Compound & Space group & Case & Functional & Surface energy per unit area [J/m2] \\
\hline
Bi$_3$LaS$_6$ & P2$_1$/m, #11 & (10$\bar{1}$) slab & r2SCAN+rVV10 & 0.44 \\
ZnFe & P4/mmm, #123 & (110) slab & r²SCAN & 1.84 \\
NiVGe & Pnma, #62 & (210) slab & r²SCAN & 1.80 \\
GaTa$_5$B$_2$ & I4/mcm, #140 & (110) slab & r²SCAN & 3.02 \\